one Sb atom on free-standing 1L 1H-MoS$_2$ with a 21.8°-misoriented 5-7 tilt boundary with S-S bonds by RPBE on r2SCAN+rVV10 geometries (remark: not checked against measurements) => permeation barrier across the sheet, referenced to the landing site 1.49 eV
single Au atom on freestanding monolayer 1H-WSe$_2$ with one W and three adjacent Se atoms removed from the upper face by rev-vdW-DF2 on r2SCAN+rVV10 geometries (remark: not checked against measurements; leaving the opening costs more) => top-to-bottom penetration barrier (E$_b$) from the as-landed adsorbed state 0.25 eV, through-layer migration barrier for an atom landing on the lower face, relative to its landing site 0.12 eV, penetration barrier through the sheet from the most stable site 0.32 eV